Simulation summary

formula  space group  functional  result
double perovskite Ba₂ErRuO₆  -  DFT-r2SCAN  DOS effective mass m_d* of the conduction band 1.5 m_0; conduction-band effective DOS at room temperature 4.6e+19 per cm³; energy separation to the next conduction band of the same spin 0.51 eV; hole effective mass m_h* 2.6 m_0; density-of-states mass m_d* for holes 3.4 m_0; valence-band effective DOS at room temperature 1.5e+20 per cm³
CaHf(SO4)3  R3c  DFT-r2SCAN  DOS effective mass m_d* of the conduction band 9.8 m_0; conduction-band effective DOS at room temperature 7.7e+20 per cm³; CB1–CB2 separation 0.00 eV; hole effective mass m_h* 14 m_0; density-of-states mass m_d* for holes 15 m_0; valence-band effective DOS at room temperature 1.5e+21 per cm³
pyr-FeF₃  -  r2SCAN+U  DOS effective mass m_d* of the conduction band 38 m_0; conduction-band effective DOS at room temperature 5.8e+21 per cm³; energy separation to the next conduction band of the same spin 0.00 eV; hole effective mass m_h* 3.6 m_0; density-of-states mass m_d* for holes 3.8 m_0; valence-band effective DOS at room temperature 1.9e+20 per cm³
Mg₂Ta₂VO₈  C2/c, monoclinic  r2SCAN+U  DOS effective mass m_d* of the conduction band 8.4 m_0; conduction-band effective DOS at room temperature 6.1e+20 per cm³; energy separation to the next conduction band of the same spin 0.00 eV; hole effective mass m_h* 14 m_0; density-of-states mass m_d* for holes 16 m_0; valence-band effective DOS at room temperature 1.6e+21 per cm³
Ti11O14  P-1  r2SCAN+U  DOS effective mass m_d* of the conduction band 2.6 m_0; conduction-band effective DOS at room temperature 1.1e+20 per cm³; energy separation to the next conduction band of the same spin 0.09 eV; hole effective mass m_h* 2.7 m_0; density-of-states mass m_d* for holes 9.4 m_0; valence-band effective DOS at room temperature 7.2e+20 per cm³
Ca₄SbNTe  Cmcm, orthorhombic  r2SCAN+rVV10  DOS effective mass m_d* of the conduction band 0.39 m_0; conduction-band effective DOS at room temperature 6e+18 per cm³; CB1–CB2 separation 0.66 eV; hole effective mass m_h* 0.44 m_0; density-of-states mass m_d* for holes 0.49 m_0; valence-band effective DOS at room temperature 8.7e+18 per cm³
C₁₂H₁₀AgN₅O₃  P-1, triclinic  r2SCAN+rVV10  DOS effective mass m_d* of the conduction band 9.9 m_0; conduction-band effective DOS at room temperature 7.8e+20 per cm³; CB1–CB2 separation 0.05 eV; hole effective mass m_h* 14 m_0; density-of-states mass m_d* for holes 13 m_0; valence-band effective DOS at room temperature 1.1e+21 per cm³
Ba₂ScGaTe₅  Cmc2₁, orthorhombic  r2SCAN+rVV10  DOS effective mass m_d* of the conduction band 0.41 m_0; conduction-band effective DOS at room temperature 6.5e+18 per cm³; CB1–CB2 separation 0.28 eV; hole effective mass m_h* 0.85 m_0; density-of-states mass m_d* for holes 1.1 m_0; valence-band effective DOS at room temperature 2.8e+19 per cm³
C₉H₁₄O₆  P2₁, monoclinic  r2SCAN+rVV10  DOS effective mass m_d* of the conduction band 19 m_0; conduction-band effective DOS at room temperature 2.1e+21 per cm³; CB1–CB2 separation 0.07 eV; hole effective mass m_h* 9.5 m_0; density-of-states mass m_d* for holes 7.3 m_0; valence-band effective DOS at room temperature 4.9e+20 per cm³
Ra₂BiAt  R-3m, rhombohedral  r2SCAN+rVV10  DOS effective mass m_d* of the conduction band 0.15 m_0; conduction-band effective DOS at room temperature 1.4e+18 per cm³; CB1–CB2 separation 1.50 eV; hole effective mass m_h* 2.5 m_0; density-of-states mass m_d* for holes 9.5 m_0; valence-band effective DOS at room temperature 7.4e+20 per cm³
NaAgReCl₆  P-31c, trigonal  r2SCAN+rVV10  DOS effective mass m_d* of the conduction band 7.4 m_0; conduction-band effective DOS at room temperature 5.1e+20 per cm³; energy separation to the next conduction band of the same spin 0.00 eV; hole effective mass m_h* 3.4 m_0; density-of-states mass m_d* for holes 4.5 m_0; valence-band effective DOS at room temperature 2.4e+20 per cm³
DyAl₃Cl₁₂  P3₁12, trigonal  r2SCAN+rVV10  DOS effective mass m_d* of the conduction band 12 m_0; conduction-band effective DOS at room temperature 1.1e+21 per cm³; CB1–CB2 separation 0.00 eV; hole effective mass m_h* 39 m_0; density-of-states mass m_d* for holes 14 m_0; valence-band effective DOS at room temperature 1.3e+21 per cm³
Cs₂TlTiCl₆  P-1, triclinic  r2SCAN+U+rVV10  DOS effective mass m_d* of the conduction band 3.0 m_0; conduction-band effective DOS at room temperature 1.3e+20 per cm³; energy separation to the next conduction band of the same spin 0.05 eV; exchange splitting between the conduction band minima of the two spin channels 0.64 eV; hole effective mass m_h* 9.3 m_0; density-of-states mass m_d* for holes 3.9 m_0
LaNiI  P-3m1  r2SCAN+rVV10  DOS effective mass m_d* of the conduction band 3.9 m_0; conduction-band effective DOS at room temperature 1.9e+20 per cm³; CB1–CB2 separation 0.30 eV; hole effective mass m_h* 1.5 m_0; density-of-states mass m_d* for holes 7.1 m_0; valence-band effective DOS at room temperature 4.7e+20 per cm³
H2SO4  P21/c  r2SCAN+rVV10  DOS effective mass m_d* of the conduction band 0.55 m_0; conduction-band effective DOS at room temperature 1e+19 per cm³; CB1–CB2 separation 1.55 eV; hole effective mass m_h* 15 m_0; density-of-states mass m_d* for holes 12 m_0; valence-band effective DOS at room temperature 1e+21 per cm³
Eu₂NbVO₆  P2₁/c, monoclinic  r2SCAN+U  DOS effective mass m_d* of the conduction band 10 m_0; conduction-band effective DOS at room temperature 7.9e+20 per cm³; energy separation to the next conduction band of the same spin 0.68 eV; hole effective mass m_h* 40 m_0; density-of-states mass m_d* for holes 19 m_0; valence-band effective DOS at room temperature 2.1e+21 per cm³
BaGeS₃  P2₁/c, monoclinic  r2SCAN+rVV10  DOS effective mass m_d* of the conduction band 0.78 m_0; conduction-band effective DOS at room temperature 1.7e+19 per cm³; CB1–CB2 separation 0.03 eV; hole effective mass m_h* 1.4 m_0; density-of-states mass m_d* for holes 1.6 m_0; valence-band effective DOS at room temperature 4.9e+19 per cm³
Na2S2O6  P-31m  DFT-r2SCAN  DOS effective mass m_d* of the conduction band 0.77 m_0; conduction-band effective DOS at room temperature 1.7e+19 per cm³; CB1–CB2 separation 1.79 eV; hole effective mass m_h* 1.7 m_0; density-of-states mass m_d* for holes 14 m_0; valence-band effective DOS at room temperature 1.4e+21 per cm³
K₂YNb₅O₁₅  Cmmm, orthorhombic  DFT-r2SCAN  DOS effective mass m_d* of the conduction band 1.3 m_0; conduction-band effective DOS at room temperature 3.6e+19 per cm³; CB1–CB2 separation 0.33 eV; hole effective mass m_h* 2.6 m_0; density-of-states mass m_d* for holes 5.5 m_0; valence-band effective DOS at room temperature 3.3e+20 per cm³
Cs₃Cu₂Cl₇  Ccce, orthorhombic  r2SCAN+rVV10  DOS effective mass m_d* of the conduction band 13 m_0; conduction-band effective DOS at room temperature 1.1e+21 per cm³; energy separation to the next conduction band of the same spin 0.00 eV; hole effective mass m_h* 1.4 m_0; density-of-states mass m_d* for holes 1.9 m_0; valence-band effective DOS at room temperature 6.4e+19 per cm³
MoF₃  Pm-3m, cubic  r2SCAN+U  DOS effective mass m_d* of the conduction band 4.3 m_0; conduction-band effective DOS at room temperature 2.3e+20 per cm³; energy separation to the next conduction band of the same spin 0.00 eV; hole effective mass m_h* 6.6 m_0; density-of-states mass m_d* for holes 26 m_0; valence-band effective DOS at room temperature 3.2e+21 per cm³
C12H12B2N4  P21/c  r2SCAN+rVV10  DOS effective mass m_d* of the conduction band 5.2 m_0; conduction-band effective DOS at room temperature 3e+20 per cm³; CB1–CB2 separation 0.00 eV; hole effective mass m_h* 15 m_0; density-of-states mass m_d* for holes 17 m_0; valence-band effective DOS at room temperature 1.7e+21 per cm³
Ba₂NiZrS₅  Cmc2₁, orthorhombic  r2SCAN+rVV10  DOS effective mass m_d* of the conduction band 0.87 m_0; conduction-band effective DOS at room temperature 2e+19 per cm³; energy separation to the next conduction band of the same spin 0.12 eV; hole effective mass m_h* 0.77 m_0; density-of-states mass m_d* for holes 1.0 m_0; valence-band effective DOS at room temperature 2.6e+19 per cm³
CsLaPdO₃  C2/m, monoclinic  DFT-r2SCAN  DOS effective mass m_d* of the conduction band 1.7 m_0; conduction-band effective DOS at room temperature 5.4e+19 per cm³; CB1–CB2 separation 0.10 eV; hole effective mass m_h* 3.1 m_0; density-of-states mass m_d* for holes 6.2 m_0; valence-band effective DOS at room temperature 3.9e+20 per cm³